Simulation summary

Q: What does r²SCAN+rVV10 give for AgTa3S6 [P-62m]?
A: The magnetic moment is 0.00 μB per atom.

Task: estimate the r²SCAN+rVV10 result for Ta₂BS₂ [P-3m1].
Answer: magnetic moment 0.00 μB per atom

Task: estimate the r2SCAN meta-GGA result for CaGa₂Te₄ (calcium gallium telluride) [I422].
Answer: magnetic moment 0.00 μB per atom

Q: What does r2SCAN meta-GGA give for Y₂SnSe (yttrium tin selenide) [R-3m]?
A: The magnetic moment is 0.00 μB per atom.

Task: estimate the r2SCAN meta-GGA result for RhNbO₄ (rhodium niobium oxide) [I4₁md].
Answer: magnetic moment 0.00 μB per atom

Q: What does r2SCAN meta-GGA give for Nb₂In₇C (niobium indium carbide) [R3m]?
A: The magnetic moment is 0.00 μB per atom.

Task: estimate the r²SCAN+rVV10 result for Cs3H(SH)2 [P4/mmm].
Answer: magnetic moment 0.00 μB per atom

Q: What does r2SCAN meta-GGA give for Pr₄Sc₅Rh₇O₂₄ (praseodymium scandium rhodium oxide) [P1] (remark: 4f moments left out)?
A: The magnetic moment is 0.00 μB per atom.